Task: estimate the B2GP-PLYP-D3(BJ)//ωB97X-D3(BJ) result for gaseous TiF(NMe2)⁻ (doublet, anion of: (dimethylamido)fluorotitanium) (remark: spin-contaminated).
Answer: electronic spin-state splitting E_quartet − E_doublet 0.31 eV